Computed values

At the r2SCAN+SOC level, WRh2Cu (I4/mmm) shows a ΔHf of -0.16 eV atom⁻¹.
According to r2SCAN, an antimony-on-mercury substitution (SbHg) (site 2 of 4) in Cd₃Hg₄Te₇ (Cm, No. 8) (1/8 substitution) (remark: doubtful) has a ΔE_sub of 1.70 eV.
At the SG4 level, KNa2Au3AsP (R3m) shows a ΘD (elastic) of 171.6 K.
According to PBEsol, a neutral missing tin atom (VSn) (next to 3 Ge and 1 Sn) in Sn₂Ge₅ (P1̄, No. 2) (28-site supercell, μ_Sn at the Sn-rich limit) has a formation energy E_f of 1.89 eV.
According to PET-MAD-S 1.6+D3(BJ) (machine-learned potential), SrCuInSe₃ (P2₁/m, No. 11) has a bulk modulus B of 52 GPa.
According to r2SCAN, Hf5N4 (R-3m) has a length of lattice vector a of 3.189 angstrom and a unit cell dimension c of 39.40 angstrom.
According to PET-OMat-S (machine-learned potential), the Cr₃Co (001) surface (Cmcm, No. 63) (8.0 Å thin film) has a surface energy of 2.73 J/m^2.
According to r2SCAN, the RaAg₂SiSe₄ (001) surface (I222, No. 23) (12.5 Å thin film) has an electron affinity (EA) of 3.49 eV.
At the MS0 level, Sn substituting for V (site 6 of 6) in MgV2O4 (P3m1) (1 in 12) (remark: doubtful: the cell isn't fully relaxed) shows a mean density of states in a window of roughly ±0.4 eV centred on EF of 0.388 states/eV per atom, a spin polarization P close to the Fermi level of 97.92 %, a net spin magnetisation per cell of 21 Bohr magnetons and a largest local magnetic moment (spin contribution) of 1.843 Bohr magnetons.
At the r2SCAN level, a cadmium-on-bismuth substitution (CdBi) in Y₄Bi₃ (I4̄3d, No. 220) (1/12 substitution) shows a length of lattice vector a of 9.373 angstrom, a ⟨d⟩ from the doped site to its 8 NNs of 3.196 angstrom and a change in cell volume per atom of -0.126 %.
According to PBEsol, Mn2AlSi (P4/mmm) has a mean density of states in a window of roughly ±0.4 eV centred on EF of 0.914 states/eV per atom, a spin polarization P close to the Fermi level of -56.77 % and a largest local magnetic moment (spin contribution) of 1.243 Bohr magnetons.
At the r2SCAN level, a neutral missing selenium atom (VSe) (site 6 of 7) in ordered Cd₀.₅Zn₀.₅Se₀.₈₇₅Te₀.₁₂₅ (P3m1, No. 156) (48-site supercell) shows an average outward relaxation of the first-neighbor shell around the defect of 0.000 angstrom and a maximum host-atom displacement of 0.823 angstrom.
At the r2SCAN+SOC level, CoSi (R3̄m, No. 166) shows a magnetization M of 0.44 μB per atom.
At the MS-B86bl level, MgZrSb (I4/mmm, No. 139) shows a mean density of states in a window of roughly ±0.2 eV centred on EF of 0.461 states/eV per atom.
According to optB88-vdW, a molybdenum-on-tantalum substitution (MoTa) in Ta₂O₅ (Cmmm, No. 65) (8.33% Mo substitution) has a net spin magnetisation per cell of 1 Bohr magnetons and a largest local magnetic moment (spin contribution) of 0.751 Bohr magnetons.
According to LDA, Ca₂HfPbO₆ (P2₁/c, No. 14) (remark: doubtful: it includes the strain energy of another functional's geometry) has a ΔHf of -2.99 eV atom⁻¹.
At the r2SCAN+SOC level, the Pt₅Ag₄ (110) surface (I4/mmm, No. 139) (12.0 Å thin film) shows a mean density of states in a window of roughly ±0.2 eV centred on EF of 0.767 states/eV per atom.
At the r2SCAN+rVV10 level, Ag substituting for Cu (7-fold site) in SrCu3Ge2 (P63/mmc) (1 in 18) shows a mean density of states in a window of roughly ±0.4 eV centred on EF of 0.377 states/eV per atom.
At the mBEEF level, Ca₂IrPdN₂ (Pmmm, No. 47) shows a mean density of states in a window of roughly ±0.4 eV centred on EF of 0.412 states/eV per atom.
According to MACE-MPA-0 (machine-learned potential), Sr₃Au₂Sn₂Pb₂ (Cm, No. 8) has a speed of sound (shear waves, polycrystal) of 1.375 km/s and a ΘD (elastic) of 146.8 K.
According to HISS, the AgZn₂AlSe₄ (100) surface (I4̄2m, No. 121) (8.6 Å thin film) has an electron affinity (EA) of 4.23 eV.
At the HSE06 level, ordered Ba₀.₇₅Sr₀.₂₅O₂ (Immm, No. 71) shows a mass density of 5.445 g/cm3, an average distance from each atom to its closest neighbor of 1.864 angstrom, a length of lattice vector a of 5.297 angstrom, a unit cell dimension b of 6.828 angstrom, a unit cell dimension c of 10.58 angstrom and an average distance from Ba to its 10 nearest neighbors of 2.751 angstrom.
At the r2SCAN+D3(BJ)-ATM level, ZrNb₂N (P4/nmm, No. 129) shows an atomic volume of 15.3 A^3/atom.
According to r2SCAN, a neutral S-on-Se antisite (site 2 of 2) in Pb7S3Se4 (C2/m) (42-atom cell) has a calculated largest Eg near the Fermi energy of 0.678 eV and a calculated HOMO-LUMO gap of 0.678 eV.
According to HISS, Fe2CoAl (F-43m) has a calculated bandgap energy of 0.00 eV.
According to r2SCAN+D3(BJ)+SOC, Ta₂Si (I4/mcm, No. 140) has a mean density of states in a window of roughly ±0.4 eV centred on EF of 0.489 states/eV per atom.
According to SCAN+rVV10, a cadmium-on-indium substitution (CdIn) (6-fold site) in In₃S₄ (I4₁/amd, No. 141) (1/12 substitution) (remark: doubtful: it includes the strain energy of another functional's geometry) has a ΔE_sub of -0.72 eV.
According to SCAN, LaCeIr₂Ga₆ (Amm2, No. 38) (remark: doubtful: it includes the strain energy of another functional's geometry) has a formation energy referenced to the I4mm phases of CeIrGa₃ and LaIrGa₃ of 6.139 meV per atom.
At the r2SCAN+D3(BJ) level, Ta₂MoVS₈ (Pmm2, No. 25) shows a mean density of states in a window of roughly ±0.4 eV centred on EF of 0.318 states/eV per atom, a spin polarization P close to the Fermi level of -12.61 % and a largest local magnetic moment (spin contribution) of 1.303 Bohr magnetons.
At the HSE06 level, a neutral Al-on-As antisite in Ga4AlP4As (I-4m2) (50-atom cell, from the pure elements) (remark: doubtful: it includes the strain energy of another functional's geometry) shows a formation energy E_f of 3.31 eV.
At the LDA level, the (100) surface of Ca2CuO3 (Immm) (8.1 Å film) shows a WF of 3.37 eV.
According to r2SCAN+D3(BJ), a tantalum-on-niobium substitution (TaNb) in NbWMoS₆ (P3m1, No. 156) (1/4 substitution) has a length of lattice vector a of 3.226 angstrom, a unit cell dimension c of 18.24 angstrom, a ⟨d⟩ from the doped site to its 6 NNs of 2.436 angstrom and a change in cell volume per atom of 0.130 %.